Simulation summary

low-density amorphous InGaZnO$_4$ (4.75 g/cm³), Ga atom (with a share of the trapped electrons; neighbours O at 1.82, 1.85 and 1.87 Å; nearest metal In at 2.62 Å; 1.87 Å from the defect) at an O vacancy (charge 0; the missing O was bonded to 2 In and 1 Ga; nearest metals Ga at 1.9 Å, In at 1.9 Å, In at 2.4 Å, Zn at 3.3 Å and Zn at 3.4 Å) / LAK ΔSCF on r2SCAN geometries (remark: not checked against measurements; a learned potential made the glass; the structure isn't a minimum in HSE06) / core-level Ga 2p binding-energy shift (relative to its element's mean in the defect-free film) -0.68 eV